## a-HfO2 on a-SiO2, Hf atom (bonded to 8 O at 2.07 to 2.54 Å; 1.5 Å into the amorphous HfO2 from the interface) in a stack
HSE06 ΔSCF results
remark: atoms' shifts narrowly missed their lab check; one small model of the interface; the frozen core made Hf's shifts 21% too large in test molecules
core-level shift (CLS) of Hf 4f from its mean binding energy at interior sites of the amorphous HfO2: 0.52 eV

## monoclinic HfO2, Ni in an interstitial position (Ni_i), charge 0, atom: Hf with 7 O at 2.05 to 2.32 Å and 1 Ni at 2.59 Å, 2.6 Å from the defect
PBEsol ΔSCF on r2SCAN geometries results
remark: such values missed their lab check, which had only other elements; the frozen core may make Hf's shifts 10 to 20% too large
ΔE_B(Hf 4f) relative to the perfect crystal: -0.41 eV

## amorphous HfO2 between TiN(001) electrodes with 5.2 more O per nm², Hf atom (bonded to 5 O at 1.88 to 2.15 Å; bonded to the added O; 3.4 Å into the amorphous HfO2 from the electrode's outer plane) at interstitial O (4.3 Å into the amorphous HfO2 from the electrode's outer plane) in a stack
r2SCAN ΔSCF results
remark: atoms' shifts narrowly missed their lab check; one small model of the interface; the stack has a lower, rebuilt form; includes a wider rearrangement of the stack; atoms move off their sites; the frozen core made Hf's shifts 21% too large in test molecules
Hf 4f core-level shift relative to the same atom in the defect-free structure: -0.66 eV

## orthorhombic Hf0.5Zr0.5O2(100) on amorphous Al2O3, Hf atom (bonded to 7 O at 2.02 to 2.28 Å; 6.4 Å into the orthorhombic Hf0.5Zr0.5O2 from the interface) in a stack
HSE06 ΔSCF results
remark: atoms' shifts narrowly missed their lab check; one small model of the interface; the alloy is an ordered stand-in; the frozen core made Hf's shifts 21% too large in test molecules
Hf 4f core-level shift relative to the mean binding energy inside orthorhombic Hf0.5Zr0.5O2: -0.07 eV